DFT results

the filling of voids (a learned potential's choice of filling) run on Mn2FeRhSi (P2_1, no. 4), element: N finished: N atoms taken up per formula unit = 0.5
r2SCAN+U run on FePtInO5 (P2/m, no. 10) finished: density = 7.43 g/cm³, energy above competing phases = 125 meV/atom
r2SCAN meta-GGA run on CuGa3O6 (P2_1/m, no. 11) finished: net magnetic moment = 0.0 μB/atom
DFT (PBEsol) run on TiV2Al (I4/mmm, no. 139) finished: density = 5.13 g/cm³, energy above competing phases = 62 meV/atom, states at Fermi level = 1.54 per eV per atom
a fit to the RPA's screening (on r2SCAN's bands) run on Rb3SeS2 (Pbam, no. 55) finished: inverse range of the screening = 1.21 Å⁻¹
r2SCAN meta-GGA run on Mg2Co6C (Fm-3m, no. 225) finished: density = 6.79 g/cm³, energy above competing phases = 160 meV/atom, cohesive energy = 4.22 eV/atom, states at Fermi level = 0.57 per eV per atom
r2SCAN meta-GGA run on LiGd4H3Cl8 (Pm, no. 6) finished: formation energy = -2.0 eV/atom
r2SCAN meta-GGA run on Rb3Fe2GaO6 (P2_1, no. 4) finished: bulk modulus = 59 GPa